{"compound": "ordered CuSn₀.₅Si₀.₅P₂", "space_group": "I4̄", "method": "DFT-r2SCAN", "N(E) within ~0.2 eV of E_F [states/eV per atom]": 0.486, "modulus of rigidity (Hill average) [GPa]": 24.30, "Young's modulus (Voigt–Reuss–Hill average) [GPa]": 66.90, "second-order elastic constant C11 [GPa]": 103.6, "second-order elastic constant C12 [GPa]": 88.23, "second-order elastic constant C13 [GPa]": 76.64}
{"compound": "HfTa2Ge2", "space_group": "P4/mbm", "system": "-2% uniaxial strain along [110]", "method": "DFT-HSE06", "N(E) within ~0.2 eV of E_F [states/eV per atom]": 0.175}